Simulation summary

compound, case, functional, remark, initial-state Bader charge of C (no core hole) [e], "C Bader charge (core-hole state, incl. hole charge) [e]", Bader electrons gained by the adsorbate upon core-hole creation (overestimates the charge transfer)
clean (-111) face of HfO2 in the monoclinic phase, "C atom (bonded to 2 O and C, and to O of the surface) of intact adsorbed EtCOOH, adsorption density 0.76 nm⁻²", r²SCAN on r²SCAN+rVV10 geometries, "at best metastable, as a reacted form is lower; a bond of the surface opens", 1.57, 0.45, 0.70